DFT results

(110)-oriented Ba₄SrZn₅ surface (No. 123), film thickness 5.6 Å / DFT (PBEsol) / vacuum work function 2.5 eV
V₁₅Co (No. 65), v_V× center (site 3 of 7), cobalt-rich, 32 atoms/cell / PET-OMat-S (machine-learned potential) / defect formation enthalpy ΔHf 2.2 eV
Sr₄SbTe₃ (No. 221), Pb_Sb center, sublattice concentration 1/4 / r2SCAN+rVV10 / substitution energy 1.1 eV
SnGe₃ (No. 160), Snᵢ× center, 32 atoms/cell / r2SCAN meta-GGA / max. displacement of host atoms 2.919 Å
Sr₂Ni₄Ga₃Sn (No. 21) / optB86b-vdW / density of electronic states g(E) within roughly 0.4 eV on either side of the Fermi level 0.587 states/eV per atom
Y₆Pt₁₃Ga₄ (No. 229), Au_Pt center (next to 6 Y), sublattice concentration 1/26 / DFT (PBEsol) / density of electronic states g(E) within roughly 0.4 eV on either side of the Fermi level 0.406 states/eV per atom
NpOI (P4/nmm), sheet, 2 layers / rVV10 / average distance from each atom to its closest neighbor 2.702 Å / thickness d from the bottommost to the topmost atom 15.18 Å / mean spacing of neighbouring layers 9.101 Å
LaRuSbO₆ (No. 149) / N12 (remark: doubtful: it includes the strain energy of another functional's geometry) / formation energy -1.9 eV per atom
NbNi9Si2 (P4/mmm), Ge substituting for Si, 1 in 8 / r2SCAN meta-GGA / density of electronic states g(E) within roughly 0.4 eV on either side of the Fermi level 0.504 states/eV per atom
TiMo4S8Se2, sheet / r2SCAN+SOC (remark: doubtful) / electron affinity (EA) 5.8 eV
Sc2ZnVO6 (P1), F substituting for O (site 3 of 6), 1 in 18 / vdW-DF-C09 / total spin moment per cell 4 Bohr magnetons / largest on-site spin moment 1.620 Bohr magnetons
Zr₆CoSi₂ (No. 157) / DFT (PBEsol) / density of electronic states g(E) within roughly 0.4 eV on either side of the Fermi level 0.994 states/eV per atom
MnAu4Ag (P4/mmm), (101) surface, 6.3 Å film / PBEsol+DMFT (remark: not the ground state) / max. long-lived d moment (PM state) 4.096 Bohr magnetons / maximum instantaneous local moment of a d shell 4.161 Bohr magnetons
Li₂H₆PtO₆ (No. 147), two-dimensional crystal, 2L / r2SCAN meta-GGA / electron affinity (EA) 1.3 eV
(010)-oriented CrZrTaC₃ surface (No. 44), film thickness 8.9 Å / HSEsol / theoretical electronic band gap 0.0 eV
Ca₂LaAgF₈ (No. 139), Sr_Ca center, sublattice concentration 1/4 / SG4 / substitution energy 0.0 eV
Pb₂ScTaO₆ (lead scandium tantalate) (No. 25) / DFT (PBEsol) / theoretical largest spacing between adjacent energy levels near the Fermi level 2.463 eV / theoretical energy gap between occupied and unoccupied states 2.463 eV
(11-20)-oriented Ru₂CoCu surface (No. 187), film thickness 5.2 Å / HSE06 hybrid DFT / density of electronic states g(E) within roughly 0.2 eV on either side of the Fermi level 0.437 states/eV per atom / spin polarisation near the Fermi level -13.88 % / largest on-site spin moment 2.261 Bohr magnetons
Y3PSbAs (C2/m) / r2SCAN meta-GGA / density of electronic states g(E) within roughly 0.4 eV on either side of the Fermi level 0.117 states/eV per atom / formation energy referenced to the P-3m1 phases of Y₃PSb₂ and Y₃PAs₂ 24.18 meV/atom
(100)-oriented CeTiGe surface (No. 129), film thickness 6.0 Å / DFT (PBEsol) / average distance from each atom to its closest neighbor 2.751 Å / film thickness measured between the outermost atomic centers 4.008 Å / shortest interatomic contact 2.618 Å
HfTaSSe₃ (No. 6) / HSE06+D3(BJ) / density of electronic states g(E) within roughly 0.2 eV on either side of the Fermi level 0.247 states/eV per atom
K₂TlInO₄ (No. 10), V_Tl× center, 32 atoms/cell / r2SCAN+D3(BJ)-ATM / theoretical largest spacing between adjacent energy levels near the Fermi level 1.768 eV / theoretical energy gap between occupied and unoccupied states 0.000 eV
CdZnTe₂ (No. 1), Li_Zn center (site 1 of 3), sublattice concentration 1/6 / r2SCAN+SOC (remark: doubtful: it includes the strain energy of another functional's geometry) / substitution energy -0.2 eV
W2SnS4Se2, sheet / DFT (PBEsol) / lattice parameter along the a axis 3.306 Å / cell length b 17.83 Å / thickness d from the bottommost to the topmost atom 3.452 Å
Ca₂RuAgO₆ (No. 146), V_Ag× center, 40-atom cell, chemical potentials of the pure elements / HSE06 hybrid DFT (remark: doubtful: the cell isn't fully relaxed) / defect formation enthalpy ΔHf 1.3 eV
(11-20)-oriented BaCuBi surface (No. 187), film thickness 9.3 Å / HISS / theoretical electronic band gap 0.9 eV
LaNi₂PN (No. 63) / r2SCAN meta-GGA / formation energy -1.0 eV per atom
SnGe₃SSe₃ (No. 6) / HSEsol / theoretical electronic band gap 0.0 eV
(110)-oriented MoPAs surface (No. 12), film thickness 8.9 Å / HSE06 hybrid DFT (remark: doubtful: it includes the strain energy of another functional's geometry) / specific surface energy 1.5 J m⁻²
(0001)-oriented PtNi₂Cu₃ surface (No. 166), film thickness 12.5 Å / DFT (PBEsol) / density of electronic states g(E) within roughly 0.2 eV on either side of the Fermi level 0.967 states/eV per atom / largest on-site spin moment 0.486 Bohr magnetons
(110)-oriented Mg₂ZnS₂Se surface (No. 36), film thickness 18.0 Å / vdW-DF-cx / electron affinity (EA) 3.4 eV
Hf₂ZrIrAu₂Al₃ (No. 38), V_Au× center, 36 atoms/cell / rev-vdW-DF2 / density of electronic states g(E) within roughly 0.4 eV on either side of the Fermi level 0.603 states/eV per atom